PBEsol on r²SCAN geometries predicts that the recoil ejection of Cl from the surface of Si(111) with an on-top H monolayer (one per top Si) plus an additional 1.7 HCl per nm² (kick along the outward normal to the Cl atom, which has 1 Cl-Si bond to the surface and lies 0.26 Å below the highest atom, 1.15 nm² cell at 0 K) (remark: the same calculation in r2SCAN missed its lab check on differences between elements' cohesive energies) has a frozen-geometry removal energy E_rem of neutral Cl of 4.42 eV.